Simulation summary

Crystal, System, Method, Remark, Zero-point energy contribution to the forward reaction barrier for hydrogen (¹H) [eV], ZPE correction to the forward barrier (D) [eV], "ΔE_ZPE,rev (H) [eV]", Zero-point energy correction to the reverse barrier for deuterium [eV], "Zero-point energy contribution to ΔE of reaction, with hydrogen [eV]", ΔZPE of reaction for D [eV]
Si dangling bond (three O back bonds) near the SiO2/Si(001) interface (model 3), "3.6 Å into the amorphous SiO2 from interface 2, total charge 0, reaction: Si• + H2S → Si-SH + H", r2SCAN, "one path at one site in one model; only H's modes are counted, with one too many at the saddle; not checked against measurements", -0.147, -0.104, 0.032, 0.023, -0.179, -0.127
HfO2/GaN(0001) interface with a nearby oxygen vacancy, "0.8 Å into the amorphous HfO2 from interface 1, the Ga face, (0001), of GaN against HfO2, total charge +2, reaction: H in the O vacancy + H on a nearby anion → the vacancy + H2", r2SCAN, one path at one site in one model; may include a change elsewhere in the stack; the reactants have a lower arrangement; only H's modes are counted; not checked against measurements, -0.138, -0.097, -0.028, -0.020, -0.110, -0.078